DFT results

DFT-r2SCAN run on allabogdanite (Fe2P) (Pnma) finished: energy of the FM state above the lowest magnetic order (collinear or noncollinear) = 0.0 meV per magnetic atom
r²SCAN+U run on Mn3MoO6 (R3) finished: energy of the FM state above the lowest magnetic order (collinear or noncollinear) = 19 meV per magnetic atom
DFT-r2SCAN run on Mn3SiN4 (I-42m) finished: energy of the FM state above the lowest magnetic order (collinear or noncollinear) = 248 meV per magnetic atom
DFT-r2SCAN run on inverse spinel copper ferrite (Imma) finished: energy of the FM state above the lowest magnetic order (collinear or noncollinear) = 213 meV per magnetic atom
r²SCAN+U run on Fe2 Ge1 O5 (P1) finished: energy of the FM state above the lowest magnetic order (collinear or noncollinear) = 134 meV per magnetic atom
DFT-r2SCAN run on Fe3 Mn6 Se10 (C222) finished: energy of the FM state above the lowest magnetic order (collinear or noncollinear) = 218 meV per magnetic atom
DFT-r2SCAN run on Sr2FeOsO6 (I4/m) finished: energy of the FM state above the lowest magnetic order (collinear or noncollinear) = 161 meV per magnetic atom